Simulation summary

Crystal	System	Functional	Remark	Result
amorphous indium gallium oxide with an atomic In:Ga ratio of 1:1	O atom (bonded to 2 In and 1 Ga at 1.93 to 2.18 Å), melt-quench model no. 1, without defects	HSE06 on r²SCAN geometries	such values missed their lab check; a learned potential made the glass	quadrupole coupling C_Q of ¹⁷O 4.57 MHz
amorphous InGaZnO4 of low density (5.24 g/cm³)	O atom (bonded to 2 In and 1 Zn; 1.60 Å from the defect) at interstitial H (charge +1; as a hydroxyl; nearest metals Zn at 2.4 Å, In at 2.5 Å, In at 2.7 Å, In at 2.7 Å and Zn at 3.6 Å)	DFT (r2SCAN)	such values missed their lab check; a learned potential made the glass	quadrupole coupling C_Q of ¹⁷O 4.20 MHz; field-gradient asymmetry η 0.41
amorphous Si3N4 with 4.3 NH2 and 4.3 NH per nm²	reaction N-H* + Mo(NMe2)4 → N-Mo(NMe2)3* + HNMe2 (Mo(NMe2)4 = tetrakis(dimethylamido)molybdenum), 1.16 nm² cell	optB88-vdW//r²SCAN+rVV10	not checked against measurements; a structure isn't fully relaxed; its edge-sharing tetrahedra may be unusually reactive; one patch of a glass that a learned potential made; the gaseous product is hardly bound there; the slab has a lower form	reaction energy (from the separated reactants to the adsorbed products) -0.51 eV
amorphous indium zinc oxide with an atomic In:Zn ratio of 1:3	O atom (bonded to 1 In and 3 Zn; 3.87 Å from the defect) at an O vacancy holding one H (charge +1; as H on metal; the missing O was bonded to 3 In and 1 Zn; nearest metals Zn at 2.0 Å, In at 2.1 Å, In at 2.2 Å, In at 2.7 Å and Zn at 2.8 Å)	LAK on r²SCAN geometries	such values missed their lab check; a learned potential made the glass	quadrupole coupling C_Q of ¹⁷O -2.84 MHz
hydroxylated m-ZrO₂(1̄11) surface (4.5 bridging OH/nm²)	reaction O-H* + MoCl5 → O-MoCl4* + HCl at a full inhibitor layer of aniline (bound by aniline + OH* → C6H6N* + H2O; 2.3 per nm²), less one molecule per cell,, surface cell area 1.33 nm², p = 10 Pa	transition-state theory on rev-vdW-DF2//r²SCAN+rVV10	not checked against measurements; its electronic state is in doubt; with estimated vibrations	Arrhenius activation energy of the reaction from the adsorbed state (400 °C) 0.67 eV; log10 of the rate constant of the reaction from the adsorbed state in s⁻¹ (400 °C) 8.6; log10 of the reverse rate constant in s⁻¹ (400 °C) 4.9; log10 of the reaction probability per collision (400 °C) 0.0
C substituting for Si at the Σ5 (310)[001] symmetric tilt grain boundary in fluorite CoSi2	substituting for Si 0.8 Å from the boundary plane, one solute atom per 0.89 nm²	DFT (r2SCAN)	not checked against measurements	segregation energy from a substitutional site in bulk CoSi2 (negative if bound) -0.75 eV
In-Ga-Zn oxide (amorphous, 1:2:1 metal atomic ratio)	In atom (with a share of the trapped electrons; neighbours O at 2.09, 2.15, 2.32 and 2.36 Å; nearest metal Ga at 2.67 Å; 1.62 Å from the defect) at an O vacancy (charge 0; the missing O was bonded to 1 In, 2 Ga and 1 Zn; nearest metals Ga at 1.6 Å, In at 1.6 Å, Zn at 1.9 Å, Ga at 3.2 Å and Ga at 3.2 Å)	HSE06 ΔSCF on r²SCAN geometries	not checked against measurements; a learned potential made the glass; includes a lasting rearrangement of the glass	core-level In 3d binding-energy shift (relative to its element's mean in the defect-free film) -0.32 eV
bare (101̄0)-oriented AlN surface	recoil ejection of N from the surface, kick 50° from the outward normal at a random open azimuth to the N atom, which has 3 N-Al bonds to the surface and is outermost, 0.93 nm² cell at 0 K, one trajectory after a recoil of 10.58 eV	r²SCAN molecular dynamics	-	rise of the N (at 88.5 fs) 3.56 Å